First-principles data

1. a-InZnO (In:Zn = 1:5), Zn atom (neighbours O at 1.97, 2.01 and 2.03 Å; H at 1.67 Å; nearest metal Zn at 2.67 Å; 1.67 Å from the defect) at an O vacancy holding one H (charge +1; as H on metal; the missing O was bonded to 4 Zn; nearest metals Zn at 1.9 Å, Zn at 2.0 Å, Zn at 2.2 Å, Zn at 2.3 Å and Zn at 2.7 Å): r2SCAN (remark: not checked against measurements; a learned potential made the glass; without the cell's charged background, about 0.2 eV higher per unit of positive charge; with the core hole its sign may differ) Zn 1s BE shift (initial state only) vs. mean Zn BE of the defect-free film 0.68 eV, initial-state Zn 1s core-level binding energy shift relative to the same atom in the defect-free structure 0.67 eV
2. amorphous multicomponent oxide with In, Ga and Zn cations in a mole ratio of 1:3:6, Zn atom (bonded to 3 O and 1 H; to 3 O without the defect; 1.70 Å from the defect) at interstitial H (charge -1; as H on metal; nearest metals Zn at 1.6 Å, Zn at 1.7 Å, Zn at 2.9 Å, Zn at 3.1 Å and Zn at 3.2 Å): r2SCAN (remark: not checked against measurements; a learned potential made the glass; usually not the lowest form at this charge; includes a lasting rearrangement of the glass; without the cell's charged background, about 0.2 eV higher per unit of positive charge; with the core hole its sign may differ) Zn 1s BE shift (initial state only) vs. mean Zn BE of the defect-free film 0.61 eV, initial-state Zn 1s core-level binding energy shift relative to the same atom in the defect-free structure -0.22 eV
3. amorphous multicomponent oxide with In, Ga and Zn cations in a mole ratio of 5:1:3, Zn atom (bonded to 5 O; 2.30 Å from the defect) at interstitial H (charge -1; as a hydroxyl; nearest metals Zn at 2.3 Å, In at 2.6 Å, Ga at 2.8 Å, In at 2.9 Å and Zn at 3.0 Å): r2SCAN (remark: not checked against measurements; a learned potential made the glass; it may ionize in a larger cell; metals trap two of the electrons, and in HSE06 such forms are almost never as stable as charge +1; without the cell's charged background, about 0.2 eV higher per unit of positive charge; with the core hole its sign may differ) Zn 1s BE shift (initial state only) vs. mean Zn BE of the defect-free film -0.25 eV, initial-state Zn 1s core-level binding energy shift relative to the same atom in the defect-free structure -0.13 eV
4. amorphous In-Ga-Zn oxide (In:Ga:Zn = 2:1:3), Zn atom (bonded to 4 O; 2.14 Å from the defect) at an O vacancy holding one H (charge +1; as H on metal; the missing O was bonded to 1 Ga and 2 Zn; nearest metals Ga at 1.8 Å, Zn at 1.9 Å, Zn at 2.1 Å, Zn at 2.9 Å and Ga at 3.3 Å): r2SCAN (remark: not checked against measurements; a learned potential made the glass; without the cell's charged background, about 0.2 eV higher per unit of positive charge; with the core hole its sign may differ) Zn 1s BE shift (initial state only) vs. mean Zn BE of the defect-free film 0.33 eV, initial-state Zn 1s core-level binding energy shift relative to the same atom in the defect-free structure 0.53 eV
5. amorphous In-Zn oxide (In:Zn = 1:1), Zn atom (neighbours O at 1.95, 1.96, 1.97 and 2.05 Å; nearest metal Zn at 3.03 Å), defect-free, quenched sample 7: r2SCAN (remark: not checked against measurements; a learned potential made the glass) Zn 1s BE shift (initial state only) vs. mean Zn BE of the defect-free film 0.00 eV
6. amorphous In-Zn oxide (In:Zn = 1:2), Zn atom (bonded to 4 O; 3.84 Å from the defect) at an O vacancy holding one H (charge +1; as H on metal; the missing O was bonded to 2 In and 1 Zn; nearest metals Zn at 1.8 Å, In at 2.0 Å, In at 2.3 Å, In at 3.2 Å and Zn at 3.5 Å): r2SCAN (remark: not checked against measurements; a learned potential made the glass; without the cell's charged background, about 0.2 eV higher per unit of positive charge; with the core hole its sign may differ) Zn 1s BE shift (initial state only) vs. mean Zn BE of the defect-free film 0.45 eV, initial-state Zn 1s core-level binding energy shift relative to the same atom in the defect-free structure 0.33 eV
7. a-GaZnO (Ga:Zn = 1:1), Zn atom (bonded to 4 O; 3.86 Å from the defect) at interstitial H (charge -1; as H on metal; nearest metals Zn at 1.7 Å, Zn at 1.8 Å, Zn at 2.3 Å, Zn at 2.4 Å and Zn at 2.7 Å): r2SCAN (remark: not checked against measurements; a learned potential made the glass; usually not the lowest form at this charge; includes a lasting rearrangement of the glass; without the cell's charged background, about 0.2 eV higher per unit of positive charge; with the core hole its sign may differ) Zn 1s BE shift (initial state only) vs. mean Zn BE of the defect-free film -0.36 eV, initial-state Zn 1s core-level binding energy shift relative to the same atom in the defect-free structure 0.20 eV
8. amorphous multicomponent oxide with In, Ga and Zn cations in a mole ratio of 1:1:4, Zn atom (bonded to 4 O; 3.86 Å from the defect) at an O vacancy (charge +2; the missing O was bonded to 1 In, 1 Ga and 2 Zn; nearest metals Zn at 2.1 Å, Zn at 2.3 Å, Ga at 2.3 Å, In at 2.6 Å and Ga at 2.9 Å): r2SCAN (remark: not checked against measurements; a learned potential made the glass; without the cell's charged background, about 0.2 eV higher per unit of positive charge; with the core hole its sign may differ) Zn 1s BE shift (initial state only) vs. mean Zn BE of the defect-free film -0.25 eV, initial-state Zn 1s core-level binding energy shift relative to the same atom in the defect-free structure -0.11 eV